PBEsol on r2SCAN+rVV10 geometries predicts that Ruddlesden-Popper Ca3Ti2O7 (stress-free, space group Cmc21, the ideal Ruddlesden-Popper cell's axes a ≤ b) (remark: not checked against measurements) has a mean Ca Born charge Z* parallel to a of 2.38 e, a mean calcium dynamical effective charge along the b axis of 2.38 e, an average Born effective charge of Ca along the c axis of 2.62 e, a mean Ti Born charge Z* parallel to a of 6.74 e, a mean titanium dynamical effective charge along the b axis of 6.74 e and an average Born effective charge of Ti along the c axis of 5.78 e.

PBEsol on r2SCAN+rVV10 geometries predicts that perovskite CaTiO3 with 1 Ca replaced by La and 1 Ti by Al in a supercell of 8 formula units (single stress-free SQS cell, P1, axes a_pc ≤ b_pc ≤ c_pc) (remark: not checked against measurements) has a mean Ca Born charge Z* parallel to a of 2.48 e, a mean calcium dynamical effective charge along the b axis of 2.47 e, an average Born effective charge of Ca along the c axis of 2.53 e, a mean La Born charge Z* parallel to a of 4.06 e, a mean lanthanum dynamical effective charge along the b axis of 4.31 e and an average Born effective charge of La along the c axis of 3.92 e.

PBEsol on r2SCAN+rVV10 geometries gives perovskite CaTiO3 with 2 Ti replaced by Sn in a supercell of 8 formula units (single stress-free SQS cell, P21, axes a_pc ≤ b_pc ≤ c_pc) (remark: not checked against measurements) a mean Ca Born charge Z* parallel to a of 2.41 e, a mean calcium dynamical effective charge along the b axis of 2.48 e, an average Born effective charge of Ca along the c axis of 2.43 e, a mean Sn Born charge Z* parallel to a of 4.14 e, a mean tin dynamical effective charge along the b axis of 5.02 e and an average Born effective charge of Sn along the c axis of 5.11 e.

PBEsol on r2SCAN+rVV10 geometries predicts that CaHfO3 perovskite (P21/m film in (001) orientation, strained -3% along both in-plane directions, a ≤ b in the pseudocubic basis) (remark: not checked against measurements) has a mean Ca Born charge Z* parallel to a of 2.43 e, a mean calcium dynamical effective charge along the b axis of 2.33 e, an average Born effective charge of Ca along the c axis of 2.48 e, a mean Hf Born charge Z* parallel to a of 5.71 e, a mean hafnium dynamical effective charge along the b axis of 5.57 e and an average Born effective charge of Hf along the c axis of 5.53 e.

PBEsol on r2SCAN+rVV10 geometries predicts that Ca-doped Sr4Ti3O10 (Ruddlesden-Popper phase, 4 Sr replaced per 2 formula units) (lowest arrangement found, stress-free, space group Aea2, the ideal Ruddlesden-Popper cell's axes a ≤ b) (remark: not checked against measurements; the Ruddlesden-Popper cell can't hold tilts that may lower it) has a mean Ca Born charge Z* parallel to a of 2.31 e, a mean calcium dynamical effective charge along the b axis of 2.31 e, an average Born effective charge of Ca along the c axis of 3.02 e, a mean Sr Born charge Z* parallel to a of 2.56 e, a mean strontium dynamical effective charge along the b axis of 2.56 e and an average Born effective charge of Sr along the c axis of 2.24 e.

PBEsol on r2SCAN+rVV10 geometries predicts that CaTiO3 perovskite ((001) layer, -3% equibiaxial strain, Pm space group, pc axes a ≤ b) (remark: not checked against measurements) has a mean Ca Born charge Z* parallel to a of 2.42 e, a mean calcium dynamical effective charge along the b axis of 2.39 e, an average Born effective charge of Ca along the c axis of 2.55 e, a mean Ti Born charge Z* parallel to a of 6.87 e, a mean titanium dynamical effective charge along the b axis of 6.89 e and an average Born effective charge of Ti along the c axis of 5.69 e.

PBEsol on r2SCAN+rVV10 geometries gives perovskite SrHfO3 with 6 Sr replaced by Ca in a supercell of 8 formula units (one special quasirandom structure relaxed to zero stress, space group P21/m, pseudocubic a ≤ b ≤ c) (remark: not checked against measurements) a mean Ca Born charge Z* parallel to a of 2.39 e, a mean calcium dynamical effective charge along the b axis of 2.40 e, an average Born effective charge of Ca along the c axis of 2.54 e, a mean Sr Born charge Z* parallel to a of 2.40 e, a mean strontium dynamical effective charge along the b axis of 2.62 e and an average Born effective charge of Sr along the c axis of 2.36 e.

PBEsol on r2SCAN+rVV10 geometries gives perovskite CaTiO3 with 1 Ca replaced by La and 1 O by N in a supercell of 8 formula units (lowest-energy config. found, stress = 0, SG P1, pseudocubic a ≤ b ≤ c) (remark: not checked against measurements) a mean Ca Born charge Z* parallel to a of 2.45 e, a mean calcium dynamical effective charge along the b axis of 2.45 e, an average Born effective charge of Ca along the c axis of 2.47 e, a mean La Born charge Z* parallel to a of 4.09 e, a mean lanthanum dynamical effective charge along the b axis of 4.37 e and an average Born effective charge of La along the c axis of 4.06 e.

PBEsol on r2SCAN+rVV10 geometries gives perovskite CaTiO3 with 7 Ti replaced by Hf in a supercell of 8 formula units (one special quasirandom structure relaxed to zero stress, space group P-1, pseudocubic a ≤ b ≤ c) (remark: not checked against measurements) a mean Ca Born charge Z* parallel to a of 2.36 e, a mean calcium dynamical effective charge along the b axis of 2.44 e, an average Born effective charge of Ca along the c axis of 2.46 e, a mean Hf Born charge Z* parallel to a of 5.66 e, a mean hafnium dynamical effective charge along the b axis of 5.73 e and an average Born effective charge of Hf along the c axis of 5.73 e.

PBEsol on r2SCAN+rVV10 geometries predicts that perovskite CaTiO3 with 1 Ta for Ti and 1 N for O in 8 formula units (lowest arrangement found, stress-free, space group P1, pseudocubic axes a ≤ b ≤ c) (remark: not checked against measurements) has a mean Ca Born charge Z* parallel to a of 2.43 e, a mean calcium dynamical effective charge along the b axis of 2.46 e, an average Born effective charge of Ca along the c axis of 2.43 e, a mean Ti Born charge Z* parallel to a of 6.82 e, a mean titanium dynamical effective charge along the b axis of 6.80 e and an average Born effective charge of Ti along the c axis of 6.95 e.

PBEsol on r2SCAN+rVV10 geometries gives the Ruddlesden-Popper phase Ca3Sn2O7 (fully relaxed, space group Cmc2_1, axes of the ideal Ruddlesden-Popper cell with a ≤ b) (remark: not checked against measurements) a mean Ca Born charge Z* parallel to a of 2.37 e, a mean calcium dynamical effective charge along the b axis of 2.37 e, an average Born effective charge of Ca along the c axis of 2.47 e, a mean Sn Born charge Z* parallel to a of 4.23 e, a mean tin dynamical effective charge along the b axis of 4.23 e and an average Born effective charge of Sn along the c axis of 3.80 e.

PBEsol on r2SCAN+rVV10 geometries gives perovskite SrTiO3 with 2 Sr replaced by Ca in a supercell of 8 formula units (one SQS supercell at zero stress, Pmm2 symmetry, a_pc ≤ b_pc ≤ c_pc) (remark: not checked against measurements) a mean Ca Born charge Z* parallel to a of 2.52 e, a mean calcium dynamical effective charge along the b axis of 2.51 e, an average Born effective charge of Ca along the c axis of 2.57 e, a mean Sr Born charge Z* parallel to a of 2.52 e, a mean strontium dynamical effective charge along the b axis of 2.53 e and an average Born effective charge of Sr along the c axis of 2.59 e.

PBEsol on r2SCAN+rVV10 geometries gives Ruddlesden-Popper Sr2TiO4 with 2 Ca for Sr in 4 formula units (lowest arrangement found, stress-free, space group Cm, the ideal Ruddlesden-Popper cell's axes a ≤ b) (remark: not checked against measurements; its symmetry isn't settled) a mean Ca Born charge Z* parallel to a of 2.32 e, a mean calcium dynamical effective charge along the b axis of 2.35 e, an average Born effective charge of Ca along the c axis of 2.69 e, a mean Sr Born charge Z* parallel to a of 2.37 e, a mean strontium dynamical effective charge along the b axis of 2.37 e and an average Born effective charge of Sr along the c axis of 2.71 e.